{"formula": "orthorhombic aluminum arsenate (AlAsO4)", "sg": "#65", "xc": "r²SCAN", "hole conductivity effective mass (directional harmonic mean) [m0]": 1.278}